DFT results

crystal; space group; system; method; result
Ge2NBr; Pmn21; sheet, 1 layer; rVV10; "mean distance to the nearest neighbour 2.200 Å; height between the outermost atoms 8.120 Å; lattice constant a 3.508 Å; lattice constant b 4.294 Å"
HfSnS2Se2; -; free-standing 2D crystal; GGA-PBEsol; work function 6.13 eV
wurtzite AlP(11-20); -; 7.7 Å thick film; PBE0@PBE; ionization energy 6.69 eV
tetragonal LaC2; I4/mmm; (110) surface, 11.0 Å film; GGA-PBEsol; work function 2.53 eV